Calculated properties

compound & symmetry & theory & result \\
\hline
rhombohedral Pd6Ba2SbP & R-3m & r²SCAN & electrons per atom (filled shells, Ba 5p) 6.0; band centre from the Fermi level (filled shells, Ba 5p) -13.72 eV; electrons per atom (filled shells, Pd 4d) 9.4; band centre from the Fermi level (filled shells, Pd 4d) -2.84 eV; electrons per atom (filled shells, Sb 5s) 1.5; band centre from the Fermi level (filled shells, Sb 5s) -10.34 eV \\
tetragonal Zn8Cu4Mg & I4/m & r²SCAN & energy of formation -0.07 eV per atom \\